Ti2Nb5 (space group I4/mmm) by r2SCAN => ρ_calc 7.44 g/cm³, decomposition energy (negative if stable) 29 meV/atom, energy of cohesion 5.90 eV per atom, DOS at the Fermi level 1.48 per eV per atom
orthorhombic Th3OsPt2 intermetallic (space group Pnma, #62) by r2SCAN => ρ_calc 13.93 g/cm³, energy of cohesion 7.21 eV per atom, DOS at the Fermi level 0.42 per eV per atom
orthorhombic magnesium iron vanadium oxide Mg14FeVO16 (space group Pmmm, #47) by r2SCAN+U => ρ_calc 3.87 g/cm³, decomposition energy (negative if stable) 31 meV/atom
spinel magnesium indium oxide by r2SCAN+rVV10 => ρ_calc 5.95 g/cm³, decomposition energy (negative if stable) 45 meV/atom, energy of cohesion 4.83 eV per atom
orthorhombic zirconium sulfide ZrS5 (space group Cmcm, #63) by rev-vdW-DF2 => ρ_calc 3.13 g/cm³, decomposition energy (negative if stable) 133 meV/atom, DOS at the Fermi level 0.01 per eV per atom
monoclinic Ni6SiP (space group P21/m, #11), spin polarisation off by r2SCAN => ρ_calc 8.04 g/cm³, energy of cohesion 4.85 eV per atom, DOS at the Fermi level 0.585 per eV per atom
tetragonal MgGaAl intermetallic (space group I41/amd, #141) by r2SCAN => ρ_calc 3.76 g/cm³, decomposition energy (negative if stable) 77 meV/atom, energy of cohesion 2.76 eV per atom, DOS at the Fermi level 0.38 per eV per atom
Cr2TeO6 (space group P42/mnm) by r2SCAN+U => ρ_calc 5.79 g/cm³, decomposition energy (negative if stable) -124 meV/atom
monoclinic Pb3GeO5 (space group P21, #4) by r2SCAN+rVV10 => ρ_calc 8.63 g/cm³, decomposition energy (negative if stable) -6 meV/atom, energy of cohesion 4.58 eV per atom
orthorhombic barium strontium oxide Ba3Sr4O7 (space group Immm, #71) by r2SCAN => ρ_calc 5.46 g/cm³, decomposition energy (negative if stable) 36 meV/atom, energy of cohesion 5.22 eV per atom
orthorhombic CaGa intermetallic (space group Cmcm, #63) by r2SCAN+rVV10 => ρ_calc 3.59 g/cm³, decomposition energy (negative if stable) -4 meV/atom, energy of cohesion 3.16 eV per atom, DOS at the Fermi level 0.43 per eV per atom
hexagonal Ba2RhCu intermetallic (space group P63/mmc, #194) by rev-vdW-DF2 => ρ_calc 5.37 g/cm³, decomposition energy (negative if stable) -53 meV/atom, DOS at the Fermi level 0.31 per eV per atom
cubic ordered In1.5Al0.5O3 (space group Ia-3, #206) by r2SCAN => ρ_calc 6.51 g/cm³, decomposition energy (negative if stable) 69 meV/atom, energy of cohesion 4.93 eV per atom
orthorhombic lanthanum zinc oxide La2ZnO4 (space group Pnma, #62) by r2SCAN+rVV10 => ρ_calc 5.68 g/cm³, decomposition energy (negative if stable) 56 meV/atom, energy of cohesion 6.17 eV per atom
tetragonal indium tin telluride In2SnTe (space group I-42d, #122) by r2SCAN => ρ_calc 5.41 g/cm³, decomposition energy (negative if stable) 3 meV/atom, energy of cohesion 2.82 eV per atom
monoclinic calcium tantalum molybdenum oxide Ca2TaMoO6 (space group P21/c, #14) by r2SCAN => ρ_calc 6.19 g/cm³, decomposition energy (negative if stable) 33 meV/atom, energy of cohesion 6.45 eV per atom
rhombohedral In3Se2S2 (space group R-3m, #166) by r2SCAN => ρ_calc 5.48 g/cm³, decomposition energy (negative if stable) 64 meV/atom, energy of cohesion 3.25 eV per atom, DOS at the Fermi level 0.14 per eV per atom
trigonal calcium manganese phosphide CaMn2P2 (space group P-3m1, #164) by r2SCAN => ρ_calc 3.63 g/cm³, decomposition energy (negative if stable) -145 meV/atom, energy of cohesion 4.06 eV per atom
rhombohedral ordered Mg0.5Cd0.5O (space group R-3m, #166) by r2SCAN => ρ_calc 6.25 g/cm³, decomposition energy (negative if stable) 58 meV/atom
Y3Se2S2 (space group C2/m) by r2SCAN => ρ_calc 4.44 g/cm³, decomposition energy (negative if stable) 10 meV/atom, DOS at the Fermi level 0.30 per eV per atom
BiMg2FeO6 (space group R3) by r2SCAN => ρ_calc 6.12 g/cm³, decomposition energy (negative if stable) 33 meV/atom, energy of cohesion 4.67 eV per atom
pyrite-type tin dioxide by r2SCAN+rVV10 => ρ_calc 7.60 g/cm³, decomposition energy (negative if stable) 83 meV/atom, energy of cohesion 4.92 eV per atom [lab value: SnO2 (P42/mnm): cohesive energy 1381.1 kJ/mol (standard enthalpy of atomisation at 298 K); SnO2 (cassiterite, P42/mnm): density 6.95 g/cm³ (single crystal)]
Ta2NbB2 (space group P4/mbm) by r2SCAN => ρ_calc 12.57 g/cm³, decomposition energy (negative if stable) 6 meV/atom, energy of cohesion 7.67 eV per atom, DOS at the Fermi level 0.24 per eV per atom
hexagonal rubidium aluminum phosphide RbAlP (space group P63/mmc, #194) by r2SCAN => ρ_calc 2.53 g/cm³, decomposition energy (negative if stable) 222 meV/atom, energy of cohesion 2.99 eV per atom, DOS at the Fermi level 0.14 per eV per atom